We ran GGA-PBE on Ga at the Ge position (Ga_{Ge}) (site 1 of 2) in a sheet of GeAsSe (25% Ga substitution) (remark: doubtful) and found that its workfunction is 5.50 eV.
We ran GGA-PBE on the neutral Se vacancy (V_{Se}) in a sheet of NbSe₂ (36 atoms per supercell) and found that its workfunction is 5.38 eV.
We ran MACE-MPA-0 (machine-learned potential) on the NaCl-type SnTe(1 1 0) surface (4.5-Å-thick slab) and found that its specific surface energy is 0.13 J/m^2.
When Ni2B in I4/mcm is calculated with PET-OMat-S (machine-learned potential), the ΔHf is -0.28 eV per atom. In experiments on it, the formation enthalpy is -63.8 kJ/mol, or -0.22 eV/atom (tetragonal, 298 K).
When tetragonal MgZnSe₂ in P4/mmm, tetragonal is calculated with GGA-PBE, the volumetric mass density is 5.099 g/cc, the average nearest-neighbour interatomic distance is 2.720 Å, the average distance from Mg to its 6 nearest neighbors is 2.722 Å and the average distance from Zn to its 6 nearest neighbors is 2.722 Å.
When Ag at the Mg position (Ag_{Mg}) (site 1 of 4) in hexagonal LiMg₇ in P6̄m2, hexagonal (1/28 substitution) is calculated with PET-OMat-S (machine-learned potential), the ΔE_sub is -0.31 eV.
When MoPt2-type VPt₂ in Immm, orthorhombic is calculated with GGA-PBE, the mean density of states in a window of roughly ±0.2 eV centred on EF is 0.716 states/eV per atom and the average vF is 4.480 10⁵ m/s.
When a (001)-oriented film of Mg₂Ag (≈10 Å thick, Mg → Zn substitution at the outermost Mg sites) is calculated with PBE+D4, the workfunction is 3.89 eV.
When TaMoIr2Si2 in Pmc21 is calculated with SevenNet-l3i5 (machine-learned potential), the ΔHf is -0.71 eV per atom.
When the (11-20) surface of LiMnS2 in R-3m (5.3 Å film) is calculated with MACE-MPA-0 (machine-learned potential) (remark: not the ground state), the specific surface energy is 0.54 J/m^2.
We ran r2SCAN meta-GGA on the (0001) surface of hexagonal diamond Sn in P63/mmc (15.2 Å film, hydrogen-capped) and found that its ionization potential is 4.51 eV.
When Se substituting for As (site 3 of 5) in Ga3Al3As5Sb in P3m1 (1 in 15) is calculated with GGA-PBE (remark: doubtful), the ΔE_sub is 0.20 eV.
When monoclinic W₃S₄Se₂ in Cm, monoclinic is calculated with PBE+D3(BJ), the directional harmonic mean hole mass ⟨1/mh*⟩⁻¹ is 0.689 m₀.
When the (0 1 0) facet of nisbite (NiSb₂) (15.9-Å-thick slab) is calculated with r2SCAN meta-GGA (remark: doubtful: it includes the strain energy of another functional's geometry), the specific surface energy is 0.84 J/m^2.
We ran MACE-MPA-0 (machine-learned potential) on tetragonal Sr₂HfTiO₆ in P4/mbm, tetragonal and found that its ΔHf is -3.42 eV per atom.
We ran GGA-PBEsol on a neutral H interstitial defect (Hᵢ) in Pd (27-atom supercell, referenced to the pure elements) and found that its formation energy is -0.28 eV.